Simulation summary

Calculations on the ZnLi (110) surface in Pm-3m (4.3 Å thick film) with PBE+D3 (remark: doubtful: it includes the strain energy of another functional's geometry) yield a surface energy of 0.9 J/m².
With DFT (PBE), we obtain for K2HfCl6 in Fm-3m a mean electronic relative permittivity of 2.760, a long-wavelength refractive index (mean over directions) of 1.661 and a birefringence (extraordinary less ordinary index) of 0.000.
Calculations on an isolated sheet of GST124 in R3m (1L) with DFT-LDA (remark: doubtful) yield an ionization energy of 5.2 eV.
With MS2, we obtain for Hf substituting for Zr in AlB2-type zirconium diboride (1 of 8 replaced) (remark: doubtful: it includes the strain energy of another functional's geometry) a substitution energy of 0.0 eV.
Calculations on Sn2Ge5Si5 in P3m1 with DFT (PBE) yield a lattice constant a of 4.096 Å and a lattice constant c of 20.07 Å.
With PW91, we obtain for SnTiO4 in Pmmm (remark: doubtful: it includes the strain energy of another functional's geometry) a formation energy of -2.3 eV per atom.
With DFT (PBEsol), we obtain for the ordered AlP0.6As0.4 (100) surface in Imm2 (3.9 Å thick film) an ionization energy of 5.9 eV.
Calculations on a (10-11) film of TiO (about 7 Å thick, with S for the outermost O) with DFT (PBEsol) yield a mean distance to the nearest neighbour of 2.012 Å, a height between the outermost atoms of 7.824 Å and a distance from a replaced site to the nearest atom of the rest of the film of 2.302 Å.